First-principles data

Q: What does PBE give for zinc silicon nitride in R3m (remark: doubtful: it includes the strain energy of another functional's geometry)?
A: The heat of formation is -0.41 eV per atom.

Task: estimate the LDA result for Zn2SbI in P3m1.
Answer: heat of formation -0.23 eV per atom

Q: What does WC give for Ti3Bi in P63/mmc (remark: doubtful: it includes the strain energy of another functional's geometry)?
A: The heat of formation is -0.12 eV per atom.

Q: What does PBEsol give for SnTiO2Se in Pmm2?
A: The heat of formation is -1.66 eV per atom.

Q: What does MACE-MPA-0 (machine-learned potential) give for HfSi4C3Ge2 in I-4m2?
A: The heat of formation is 0.11 eV per atom.

Task: estimate the PBEsol result for S2MoO9 in P-3m1.
Answer: heat of formation -0.81 eV per atom

Q: What does PET-MAD-S 1.6 (machine-learned potential) give for Au4C2N3F3 in P-62m (remark: doubtful: it includes the strain energy of another functional's geometry)?
A: The heat of formation is 0.45 eV per atom.

Q: What does PET-OMat-S (machine-learned potential) give for HfNb2CN2 in P3m1?
A: The heat of formation is -1.05 eV per atom.